r2SCAN+rVV10 predicts that the Ti-Ag-Al compound TiAgAl3 in P3m1 has a calculated band gap of 0.00 eV.